Calculations on antisite gallium on the zinc sublattice adjacent to a missing indium atom in InGaZnO4 (indium gallium zinc oxide) (P2/m, no. 10) (with its cations ordered, on the In site with 6 O neighbours at a mean 2.19 Å, net spin 2 μB at charge 0 and 1 μB at charge -1) with DFT-HSE06 (remark: one charge is never the lowest (negative U); the same atoms are lower as another defect; such values missed their lab check) yield an energy of the effective phonon mode at charge 0, 1D configuration coordinate for the 0/-1 transition of 26 meV, a Franck–Condon energy EFC in final charge state -1, from the ground-state geometry of initial charge state 0 of 1.33 eV, a Huang–Rhys S of the final charge state -1 after a vertical transition at the geometry of charge state 0 of 39 and an energy of the effective phonon mode at charge -1, 1D configuration coordinate for the 0/-1 transition of 31 meV. With DFT-r2SCAN, we obtain for a lanthanum atom occupying a zirconium lattice site in monoclinic ZrO2 (P21/c, no. 14) (net spin 2 μB at charge +1 and 1 μB at charge 0) (remark: the same atoms are lower as another defect; one charge would lose its carrier to a band; such values missed their lab check) an energy of the effective phonon mode at charge +1, 1D configuration coordinate for the +1/0 transition of 25 meV, a Franck–Condon energy EFC in final charge state 0, from the ground-state geometry of initial charge state +1 of 0.96 eV, a Huang–Rhys S of the final charge state 0 after a vertical transition at the geometry of charge state +1 of 22, an energy of the effective phonon mode at charge 0, 1D configuration coordinate for the +1/0 transition of 37 meV and an emission FWHM at 0 K for electron capture in charge state +1 of 0.48 eV. With DFT-r2SCAN, we obtain for B on Ge's site in α-quartz GeO2 (P3121) (net spin 2 μB at charge +1 and 1 μB at charge 0, in a metastable form at charge +1) (remark: the same atoms are lower as another defect; one charge would lose its carrier to a band; depends on the cell's size; such values missed their lab check) an energy of the effective phonon mode at charge +1, 1D configuration coordinate for the +1/0 transition of 17 meV, a Franck–Condon energy EFC in final charge state 0, from the ground-state geometry of initial charge state +1 of 0.40 eV, a Huang–Rhys S of the final charge state 0 after a vertical transition at the geometry of charge state +1 of 7.3, an energy of the effective phonon mode at charge 0, 1D configuration coordinate for the +1/0 transition of 27 meV and an emission FWHM at 0 K for electron capture in charge state +1 of 0.41 eV. Calculations on an iron atom occupying a hafnium lattice site in HfZrO4 (hafnium zirconium oxide) (Pc, no. 7) (net spin 4 μB at charge +2 and 5 μB at charge +1, in a metastable form at charge +2) with DD-r²SCAN (remark: the same atoms are lower as another defect; may be a broken-symmetry spin state; the spin is unsure; such values missed their lab check) yield an energy of the effective phonon mode at charge +2, 1D configuration coordinate for the +2/+1 transition of 27 meV, a Franck–Condon energy EFC in final charge state +1, from the ground-state geometry of initial charge state +2 of 1.31 eV, a Huang–Rhys S of the final charge state +1 after a vertical transition at the geometry of charge state +2 of 38, an energy of the effective phonon mode at charge +1, 1D configuration coordinate for the +2/+1 transition of 29 meV and an emission FWHM at 0 K for electron capture in charge state +2 of 0.54 eV. With HISS, we obtain for a copper atom occupying a titanium lattice site in rutile TiO2 (net spin 4 μB at charge +1 and 3 μB at charge 0) (remark: the same atoms are lower as another defect; depends on the cell's size; such values missed their lab check) an energy of the effective phonon mode at charge +1, 1D configuration coordinate for the +1/0 transition of 34 meV, a Franck–Condon energy EFC in final charge state 0, from the ground-state geometry of initial charge state +1 of 1.24 eV, a Huang–Rhys S of the final charge state 0 after a vertical transition at the geometry of charge state +1 of 30, an energy of the effective phonon mode at charge 0, 1D configuration coordinate for the +1/0 transition of 35 meV and an emission FWHM at 0 K for electron capture in charge state +1 of 0.50 eV. With DD-r²SCAN, we obtain for a tellurium atom occupying an arsenic lattice site adjacent to a missing gallium atom in GaAs (gallium arsenide) (net spin 1 μB at charge -1 and 0 μB at charge -2) (remark: such values missed their lab check) an energy of the effective phonon mode at charge -1, 1D configuration coordinate for the -1/-2 transition of 11 meV, a Franck–Condon energy EFC in final charge state -2, from the ground-state geometry of initial charge state -1 of 0.25 eV, a Huang–Rhys S of the final charge state -2 after a vertical transition at the geometry of charge state -1 of 18, an energy of the effective phonon mode at charge -2, 1D configuration coordinate for the -1/-2 transition of 14 meV and an emission FWHM at 0 K for electron capture in charge state -1 of 0.16 eV. Calculations on a cobalt atom occupying a hafnium lattice site in hafnon (HfSiO4) (net spin 6 μB at charge +1 and 5 μB at charge 0) with DFT-HSE06 (remark: the same atoms are lower as another defect; the spin is unsure; such values missed their lab check) yield an energy of the effective phonon mode at charge +1, 1D configuration coordinate for the +1/0 transition of 28 meV, a Franck–Condon energy EFC in final charge state 0, from the ground-state geometry of initial charge state +1 of 1.25 eV, a Huang–Rhys S of the final charge state 0 after a vertical transition at the geometry of charge state +1 of 31, an energy of the effective phonon mode at charge 0, 1D configuration coordinate for the +1/0 transition of 34 meV and an emission FWHM at 0 K for electron capture in charge state +1 of 0.51 eV. Calculations on a lithium atom occupying a gallium lattice site adjacent to a missing oxygen atom in beta-Ga2O3 (C2/m, no. 12) (on the Ga site with 4 O neighbours at a mean 1.84 Å and the O site with 3 Ga neighbours at a mean 1.91 Å, net spin 1 μB at charge +1 and 0 μB at charge 0) with DFT-r2SCAN (remark: such values missed their lab check) yield an energy of the effective phonon mode at charge +1, 1D configuration coordinate for the +1/0 transition of 30 meV, a Franck–Condon energy EFC in final charge state 0, from the ground-state geometry of initial charge state +1 of 1.13 eV, a Huang–Rhys S of the final charge state 0 after a vertical transition at the geometry of charge state +1 of 26, an energy of the effective phonon mode at charge 0, 1D configuration coordinate for the +1/0 transition of 38 meV and an emission FWHM at 0 K for electron capture in charge state +1 of 0.59 eV. With DFT-HSE06, we obtain for a chromium atom occupying a tin lattice site in rutile SnO2 (net spin 2 μB at charge +2 and 1 μB at charge +1) (remark: the spin is unsure; such values missed their lab check) an energy of the effective phonon mode at charge +2, 1D configuration coordinate for the +2/+1 transition of 26 meV, a Franck–Condon energy EFC in final charge state +1, from the ground-state geometry of initial charge state +2 of 1.22 eV, a Huang–Rhys S of the final charge state +1 after a vertical transition at the geometry of charge state +2 of 39, an energy of the effective phonon mode at charge +1, 1D configuration coordinate for the +2/+1 transition of 26 meV and an emission FWHM at 0 K for electron capture in charge state +2 of 0.49 eV. With DFT-r2SCAN, we obtain for Be on Si's site next to Ti on Si's site in 4H-SiC (P63mc) (on the hexagonal site of Si and the quasi-cubic site of Si, net spin 2 μB at charge 0 and 1 μB at charge -1) (remark: the spin is unsure; such values missed their lab check) an energy of the effective phonon mode at charge 0, 1D configuration coordinate for the 0/-1 transition of 40 meV, a Franck–Condon energy EFC in final charge state -1, from the ground-state geometry of initial charge state 0 of 0.35 eV, a Huang–Rhys S of the final charge state -1 after a vertical transition at the geometry of charge state 0 of 4.7 and an energy of the effective phonon mode at charge -1, 1D configuration coordinate for the 0/-1 transition of 65 meV. Calculations on interstitial oxygen in bixbyite Y2O3 (net spin 0 μB at charge +2 and 1 μB at charge +1) with DFT-r2SCAN (remark: one vibration describes it poorly; one charge would lose its carrier to a band; such values missed their lab check) yield an energy of the effective phonon mode at charge +2, 1D configuration coordinate for the +2/+1 transition of 49 meV, a Huang–Rhys S of the final charge state +1 after a vertical transition at the geometry of charge state +2 of 85 and an energy of the effective phonon mode at charge +1, 1D configuration coordinate for the +2/+1 transition of 43 meV. With DFT-r2SCAN, we obtain for a nitrogen atom occupying an oxygen lattice site in α-Al2O3 (net spin 1 μB at charge +4 and 0 μB at charge +3) (remark: it has rearranged away from the named sites; the same atoms are lower as another defect; an unsure charge correction; one charge would lose its carrier to a band; such values missed their lab check) an energy of the effective phonon mode at charge +4, 1D configuration coordinate for the +4/+3 transition of 55 meV, a Franck–Condon energy EFC in final charge state +3, from the ground-state geometry of initial charge state +4 of 1.71 eV, a Huang–Rhys S of the final charge state +3 after a vertical transition at the geometry of charge state +4 of 26, an energy of the effective phonon mode at charge +3, 1D configuration coordinate for the +4/+3 transition of 59 meV and an emission FWHM at 0 K for electron capture in charge state +4 of 0.84 eV. Calculations on a barium atom occupying a hafnium lattice site adjacent to an interstitial hydrogen atom in monoclinic HfO2 (P21/c, no. 14) (net spin 0 μB at charge +1 and 1 μB at charge 0) with DFT-r2SCAN (remark: one charge is never the lowest (negative U); such values missed their lab check) yield an energy of the effective phonon mode at charge +1, 1D configuration coordinate for the +1/0 transition of 39 meV, a Franck–Condon energy EFC in final charge state 0, from the ground-state geometry of initial charge state +1 of 3.68 eV, a Huang–Rhys S of the final charge state 0 after a vertical transition at the geometry of charge state +1 of 130 and an energy of the effective phonon mode at charge 0, 1D configuration coordinate for the +1/0 transition of 26 meV. Calculations on a vacancy of Ti in tetragonal SrTiO3 (I4/mcm) (net spin 1 μB at charge -1 and 0 μB at charge -2, in a metastable form at charge -1) with HISS (remark: one charge is never the lowest (negative U); depends on the cell's size; may include a distortion of the host itself; such values missed their lab check) yield an energy of the effective phonon mode at charge -1, 1D configuration coordinate for the -1/-2 transition of 33 meV, a Franck–Condon energy EFC in final charge state -2, from the ground-state geometry of initial charge state -1 of 1.86 eV, a Huang–Rhys S of the final charge state -2 after a vertical transition at the geometry of charge state -1 of 44, an energy of the effective phonon mode at charge -2, 1D configuration coordinate for the -1/-2 transition of 38 meV and an emission FWHM at 0 K for electron capture in charge state -1 of 0.64 eV. Calculations on an aluminum atom occupying a scandium lattice site in bixbyite Sc2O3 (on the Sc site with 6 O neighbours at a mean 2.12 Å, net spin 1 μB at charge +1 and 0 μB at charge 0, in a metastable form at charge +1) with DD-r²SCAN (remark: such values missed their lab check) yield an energy of the effective phonon mode at charge +1, 1D configuration coordinate for the +1/0 transition of 43 meV, a Franck–Condon energy EFC in final charge state 0, from the ground-state geometry of initial charge state +1 of 1.54 eV, a Huang–Rhys S of the final charge state 0 after a vertical transition at the geometry of charge state +1 of 28, an energy of the effective phonon mode at charge 0, 1D configuration coordinate for the +1/0 transition of 51 meV and an emission FWHM at 0 K for electron capture in charge state +1 of 0.68 eV. Calculations on a calcium atom occupying a gallium lattice site adjacent to a phosphorus atom occupying a nitrogen lattice site in GaN (gallium nitride) (net spin 0 μB at charge +1 and 1 μB at charge 0, in a metastable form at charge 0) with DFT-r2SCAN (remark: one vibration describes it poorly; such values missed their lab check) yield an energy of the effective phonon mode at charge +1, 1D configuration coordinate for the +1/0 transition of 40 meV and an energy of the effective phonon mode at charge 0, 1D configuration coordinate for the +1/0 transition of 23 meV.